DFT results

Crystal & Method & Remark & Result \\
\hline
elementary step Mo(cyclo[C(CHCH3)CHCHCHCH])(ads) → Mo(ads) + cyclo[C(CHCH3)CHCHCHCH](ads) on the Mo(110) surface & harmonic transition-state theory on rev-vdW-DF2 & this method missed its lab check on barriers; the barrier may be far too high, as the path may not begin at the reactant's lowest pose & log10(k_f/s⁻¹) at 200 °C 8.6; log10(k_f/s⁻¹) at 300 °C 9.4; log10(k_f/s⁻¹) at 400 °C 10.0; log10 of the reverse rate constant in s⁻¹ at 300 °C, per site at unit coverages 8.8 \\
H2* + O* -> OH* + H* step on the Ru(10-15) slab & harmonic transition-state theory on rev-vdW-DF2 & this method missed its lab check on barriers & base-10 logarithm of the per-site forward rate constant in s⁻¹ at 200 °C and unit coverages 2.6; base-10 logarithm of the per-site forward rate constant in s⁻¹ at 300 °C and unit coverages 4.2; base-10 logarithm of the per-site forward rate constant in s⁻¹ at 400 °C and unit coverages 5.4; log10 of the reverse rate constant in s⁻¹ at 300 °C, per site at unit coverages 3.0 \\